First-principles data

Formula	Symmetry	Method	Result
GaInPd₄La₂	P3̄m1	DFT-r2SCAN	shortest Pd–Ga distance 2.71 Å; shortest Pd–In distance 2.73 Å; shortest La–Pd distance 2.97 Å
NiCrAs₂	Pnnm	DFT-r2SCAN	shortest Ni–As distance 2.42 Å; shortest Cr–As distance 2.49 Å